Q: What does r2SCAN meta-GGA give for the neutral point defect Va<sub>Nb</sub> (site 3 of 5) in tetragonal Nb<sub>14</sub>WZn (space group P4/mmm, no. 123) (supercell of 32 atoms)?
A: The density of electronic states g(E) within roughly 0.4 eV on either side of the Fermi level is 0.999 states/eV per atom.

Q: What does r2SCAN+SOC give for the (100) surface of HfPd2Cu (space group I4/mmm) (9.8 Å film)?
A: The work function Φ is 4.25 eV.

Q: What does HSE06 hybrid DFT give for rhombohedral Ba<sub>5</sub>Sr<sub>2</sub>(11-20) surface (space group R-3m, no. 166) (6.8 Å slab)?
A: The work function Φ is 2.36 eV.

Task: estimate the DFT (PBEsol) result for SrPb2Zr3F18 (space group Immm).
Answer: volume 21.9 Å³ per atom

Task: estimate the r2SCAN meta-GGA result for monoclinic ordered Cd<sub>0.5</sub>Zn<sub>0.5</sub>O (space group C2/m, no. 12).
Answer: density 7.627 g/cc, mean distance to the closest neighbouring atom 2.212 Å and average bond length from Zn to its 2 closest atoms 2.168 Å

Q: What does HSE06 hybrid DFT give for monoclinic Pb<sub>4</sub>Sn<sub>3</sub>S<sub>4</sub>Se<sub>3</sub> (space group Cm, no. 8)?
A: The a-axis length is 7.324 Å, the unit-cell parameter b is 4.228 Å and the unit-cell edge length c is 24.47 Å.

Task: estimate the optB88-vdW result for a neutral In-on-Sn antisite in AgInSn (space group P2/m) (24-atom cell).
Answer: density of electronic states g(E) within roughly 0.4 eV on either side of the Fermi level 0.377 states/eV per atom

Q: What does DFT (PBEsol) give for tetragonal Ti<sub>4</sub>CoZn<sub>3</sub>(110) surface (space group P4/mmm, no. 123) (6.4 Å slab)?
A: The calculated VBM–CBM gap is 0.00 eV.

Task: estimate the HSEsol result for orthorhombic ordered Ga<sub>0.5</sub>Al<sub>0.5</sub>P<sub>0.75</sub>As<sub>0.25</sub> (space group Cmm2, no. 35).
Answer: calculated VBM–CBM gap 1.85 eV

Q: What does r2SCAN+rVV10 give for trigonal Li<sub>2</sub>NbF<sub>6</sub>(11-20) surface (space group P-31m, no. 162) (9.9 Å slab)?
A: The density of electronic states g(E) within roughly 0.2 eV on either side of the Fermi level is 1.140 states/eV per atom.

Q: What does r2SCAN meta-GGA give for FeBi2HfO6 (space group P21/c)?
A: The calculated VBM–CBM gap is 0.89 eV.

Q: What does DFT (PBEsol) give for hexagonal Hf<sub>3</sub>Co<sub>2</sub>Au<sub>3</sub> (space group P-62m, no. 189)?
A: The density of electronic states g(E) within roughly 0.4 eV on either side of the Fermi level is 0.647 states/eV per atom.